DFT results

We ran r²SCAN on an In dangling bond (backed by two As and one O) with added H near the interface of HfO2 on In-terminated InAs(001) (interface 1 (cation-terminated upper (001) face of InAs under HfO₂), 0.2 Å into InAs) (remark: one site in one model; this method missed its lab check) and found that its In–H interatomic distance, q = 0 is 1.724 Å, its ωe of the In-H stretch, charge state 0 is 1785 1/cm, its anharmonic In-H stretch vibration wavenumber, q = 0 is 1738 1/cm, its harmonic In–D stretching frequency, charge state 0 is 1268 1/cm and its anharmonic fundamental In–²H stretch wavenumber, charge state 0 is 1244 1/cm.